DFT results

Compound & System & Functional & Remark & Ga 1s XPS binding energy shift (initial-state approximation) referenced to the mean of all Ga sites in the defect-free film [eV] & Initial-state Ga 1s core-level shift (CLS) from the same atom's binding energy in the pristine structure [eV] \\
\hline
amorphous phase of In-Ga-Zn-O with 1:3:2 cation stoichiometry & Ga atom (neighbours O at 1.78, 1.82, 1.86 and 1.88 Å; nearest metal Ga at 3.07 Å; 2.3 Å from the defect) at interstitial H (charge +1; as a hydroxyl; nearest metals Ga at 2.3 Å, Zn at 2.4 Å, Zn at 2.7 Å, Zn at 2.7 Å and Ga at 3.2 Å) & r2SCAN & not checked against measurements; a learned potential made the glass; without the cell's charged background, about 0.2 eV higher per unit of positive charge; with the core hole its sign may differ & 0.28 & 0.68 \\
amorphous Ga-Zn mixed oxide with a molar Ga-to-Zn ratio of 5:1 & Ga atom (bonded to 5 O; 3.31 Å from the defect) at an O vacancy holding one H (charge -1; as H on metal; the missing O was bonded to 2 Ga and 2 Zn; nearest metals Ga at 1.4 Å, Ga at 1.7 Å, Ga at 2.1 Å, Ga at 3.0 Å and Ga at 3.6 Å) & r2SCAN & not checked against measurements; a learned potential made the glass; metals trap two of the electrons, and in HSE06 such forms are almost never as stable as charge +1; without the cell's charged background, about 0.2 eV higher per unit of positive charge; with the core hole its sign may differ & -0.34 & 0.06 \\
amorphous phase of In-Ga-Zn-O with 4:2:3 cation stoichiometry & Ga atom (bonded to 5 O; 3.59 Å from the defect) at an O vacancy (charge +2; the missing O was bonded to 1 In, 1 Ga and 1 Zn; nearest metals Zn at 2.0 Å, Ga at 2.5 Å, In at 2.5 Å, Zn at 3.2 Å and Ga at 3.6 Å) & r2SCAN & not checked against measurements; a learned potential made the glass; without the cell's charged background, about 0.2 eV higher per unit of positive charge; with the core hole its sign may differ & 0.58 & 0.32 \\
melt-quenched amorphous InGaZnO4 (quench rate 3 K/ps) & Ga atom (bonded to 4 O; 2.80 Å from the defect) at an O vacancy (charge 0; the missing O was bonded to 3 Ga; nearest metals Ga at 1.7 Å, Ga at 1.9 Å, Ga at 2.4 Å, Ga at 2.8 Å and Zn at 3.3 Å) & r2SCAN & not checked against measurements; a learned potential made the glass; with the core hole its sign may differ & -0.03 & 0.01 \\
amorphous phase of In-Ga-Zn-O with 1:2:1 cation stoichiometry & Ga atom (with a share of the trapped electrons; neighbours O at 1.86, 1.87 and 1.87 Å; nearest metal Ga at 2.58 Å; 1.6 Å from the defect) at an O vacancy (charge 0; the missing O was bonded to 2 Ga and 1 Zn; nearest metals Ga at 1.5 Å, Ga at 1.6 Å, Zn at 2.1 Å, Zn at 3.4 Å and Ga at 3.5 Å) & r2SCAN & not checked against measurements; a learned potential made the glass; with the core hole its sign may differ & 0.01 & 0.41 \\
amorphous In-Ga oxide (In:Ga = 1:1) & Ga atom (bonded to 4 O; 3.25 Å from the defect) at an O vacancy (charge +2; the missing O was bonded to 3 In; nearest metals In at 1.9 Å, In at 2.3 Å, In at 2.4 Å, In at 3.1 Å and Ga at 3.2 Å) & r2SCAN & not checked against measurements; a learned potential made the glass; without the cell's charged background, about 0.2 eV higher per unit of positive charge; with the core hole its sign may differ & -0.11 & 0.10 \\
amorphous phase of In-Ga-Zn-O with 1:1:4 cation stoichiometry & Ga atom (bonded to 4 O; 3.52 Å from the defect) at an O vacancy holding two H (charge +2; as one H on metal and a hydroxyl; the missing O was bonded to 1 In and 3 Zn; nearest metals Zn at 1.9 Å, Zn at 2.0 Å, Zn at 2.4 Å, In at 2.6 Å and Ga at 3.1 Å) & r2SCAN & not checked against measurements; a learned potential made the glass; without the cell's charged background, about 0.2 eV higher per unit of positive charge; with the core hole its sign may differ & -0.44 & -0.18 \\
amorphous In-Ga oxide (In:Ga = 1:5) & Ga atom (bonded to 4 O; 3.71 Å from the defect) at an O vacancy holding one H (charge +1; as H on metal; the missing O was bonded to 1 In and 2 Ga; nearest metals Ga at 1.8 Å, In at 2.2 Å, Ga at 2.3 Å, Ga at 3.4 Å and Ga at 3.7 Å) & r2SCAN & not checked against measurements; a learned potential made the glass; without the cell's charged background, about 0.2 eV higher per unit of positive charge; with the core hole its sign may differ & 0.43 & 0.21 \\
a-Ga2O3 & Ga atom (bonded to 5 O; to 4 O without the defect; 3.75 Å from the defect) at interstitial H (charge +1; as a hydroxyl; nearest metals Ga at 2.4 Å, Ga at 2.5 Å, Ga at 2.5 Å, Ga at 2.7 Å and Ga at 2.8 Å) & r2SCAN & not checked against measurements; a learned potential made the glass; without the cell's charged background, about 0.2 eV higher per unit of positive charge; with the core hole its sign may differ & 0.18 & -0.02 \\
amorphous phase of In-Ga-Zn-O with 1:4:1 cation stoichiometry & Ga atom (bonded to 4 O; 3.65 Å from the defect) at an O vacancy holding one H (charge +1; as H on metal; the missing O was bonded to 1 In and 2 Ga; nearest metals Ga at 1.7 Å, Ga at 1.9 Å, In at 2.2 Å, Ga at 3.4 Å and In at 3.4 Å) & r2SCAN & not checked against measurements; a learned potential made the glass; without the cell's charged background, about 0.2 eV higher per unit of positive charge; with the core hole its sign may differ & 0.46 & 0.31 \\
amorphous In-Ga oxide (In:Ga = 2:1) & Ga atom (with a share of the trapped electrons; neighbours O at 1.84, 1.91 and 1.95 Å; nearest metal In at 2.92 Å; 2.02 Å from the defect) at an O vacancy (charge 0; the missing O was bonded to 1 In and 2 Ga; nearest metals Ga at 2.0 Å, In at 2.1 Å, Ga at 2.3 Å, In at 2.4 Å and In at 3.2 Å) & r2SCAN & not checked against measurements; a learned potential made the glass; with the core hole its sign may differ & 0.34 & 0.29 \\